Simulation summary

[r²SCAN+U] CsSr7Cu4(AsO4)7(SO4) (Pm): largest site-resolved magnetic moment = 0.71 μB, spontaneous magnetization = 0.00 T, FM stabilisation energy against the most favourable competing order = -10.5 meV per magnetic atom